| Compound | Symmetry | Case | Theory | Remark | Result |
|---|---|---|---|---|---|
| Pd3IrTe4(01-14) | No. 164 | - | r2SCAN | - | surface energy 0.42 J/m2 |
| MgNbO3(0001) | No. 165 | - | r2SCAN | - | surface energy 1.83 J/m2 |
| Cu5Sb4Te5 | Imm2 | - | r2SCAN | - | formation energy -0.05 eV/atom |
| Na2S·5H2O | Cmcm | - | r²SCAN+rVV10 | - | hole self-trapping energy 0.65 eV; depth of the self-trapped hole's level 1.59 eV |
| Sc2Hf14Ga5C10Br | P63/mmc | - | r2SCAN | - | formation energy -0.96 eV/atom |
| Hg2CdSeS2 | No. 44 | - | the study of doping limits (r²SCAN, against HSE06's band edges) | - | p-type doping limit above the valence-band top 0.18 eV; n-type doping limit below the conduction-band bottom -0.81 eV |
| BiNb2O6 | No. 26 | - | r2SCAN | - | formation energy -2.40 eV/atom |
| enargite-type copper(I) tetrathiophosphate | - | nickel substituting for copper (Ni(Cu)) | r²SCAN, against HSE06's band edges | - | defect's donor level, below the conduction-band bottom 1.63 eV; defect's deepest level, from the nearer band edge 0.72 eV; defect's acceptor level, above the valence-band top 1.52 eV; defect's classical barrier to capture 3.01 eV; peak energy of the acceptor's emission 1.37 eV |
| AcRhO3 | No. 62 | - | HSE06 | - | calculated least direct gap 1.95 eV; calculated band gap with spin-orbit coupling 1.91 eV |
| MnRh4Ga3 | No. 227 | - | r2SCAN | - | magnetic moment 0.58 μB/atom |
| Na2Sn3B3N3Se4 | P321 | - | r²SCAN+rVV10 | - | magnetic moment 0.00 μB/atom |
| Mg8TiHg7(01-12) | No. 160 | - | r2SCAN | on the Mg3TiHg4 side of (01−12), next to Ti | barrier to splitting gaseous H2 in r2SCAN 0.05 eV; barrier to splitting adsorbed H2 in r2SCAN 0.40 eV; transition-state energy for splitting H2 in r2SCAN 0.05 eV |